Computed values

* SrPbSSe (R3m): LDA (remark: without LO-TO splitting) highest Γ-point phonon frequency 212 1/cm
* Ga₃Se₂ (R3̄m): GGA-PBEsol (remark: without LO-TO splitting) highest Γ-point phonon frequency 165 1/cm
* Na₂CsAs (Pmmn): AM05 (remark: without LO-TO splitting) highest Γ-point phonon frequency 212 1/cm
* AlIr₆Ti₅ (Immm): MACE-MPA-0 (machine-learned potential) (remark: without LO-TO splitting) highest Γ-point phonon frequency 328 1/cm
* Ni₃Cu₅ (Cmmm): SevenNet-0 (machine-learned potential) (remark: without LO-TO splitting) highest Γ-point phonon frequency 252 1/cm
* SnH7N3O3 (P21/c): rVV10 (remark: without LO-TO splitting) highest Γ-point phonon frequency 3372 1/cm
* Ag₅Mg₄Sr (P4/mmm): GGA-PBEsol (remark: without LO-TO splitting) highest Γ-point phonon frequency 265 1/cm
* SnFeAgSe₄ (Imma): PET-OMat-S (machine-learned potential) (remark: without LO-TO splitting) highest Γ-point phonon frequency 246 1/cm